DFT results

F-terminated amorphous SiO₂ (4.1 F nm⁻²), reaction RuO4 → RuO4* (with its Ru=O added across a bond of the surface's Si, which opens), in-plane cell area 1.45 nm², pressure of the gas 10 Pa by transition-state theory on optB88-vdW//r²SCAN+rVV10 (remark: r2SCAN+rVV10 missed its lab check on sticking probabilities; a higher saddle may lie on the way; an unconfirmed saddle; one patch of a glass that a learned potential made; the slab has a lower form; with estimated vibrations) → k_B T² d ln k/dT for the reaction from the adsorbed state at 250 °C 1.06 eV, log10 of the first-order rate constant for reaction of the adsorbed species, in s⁻¹, at 250 °C 0.9, log10 of the one-way (forward) rate per site in s⁻¹ at 250 °C, with no reverse reaction -5.3